DFT results

crystal	space group	system	functional	result
InSc$_5$YN$_7$	Cm	-	DFT (r2SCAN)	calculated largest gap near E$_F$ 0.955 eV; calculated energy of the lowest unoccupied state relative to the highest occupied state 0.955 eV
rhombohedral Ni3Se2	R32	(10-10) surface, 8.6 Å film	DFT (LDA)	WF 4.97 eV
Cu$_3$Pt	Pm$\bar{3}$m	Sn atom occupying a Pt lattice site (Sn$_{Pt}$), 1-in-8 replacement	hybrid DFT (HSE06)	mean density of states in a window of roughly ±0.4 eV centred on E$_F$ 0.179 states/eV per atom
Ta2W3Mo4	P-3m1	-	DFT (PBEsol)	formation enthalpy -0.13 eV/atom